Computed values

formula  symmetry  method  result
Ag3CrTi3S8  R-3m  r2SCAN+SOC  orbital moment of Cr for c-axis magnetisation -0.014 μB; mL(Cr) with spins along the a direction -0.015 μB
Ca2Ni15Cu2  R-3m  r2SCAN+SOC  orbital moment of Ca for c-axis magnetisation -0.002 μB; mL(Ca) with spins along the a direction -0.001 μB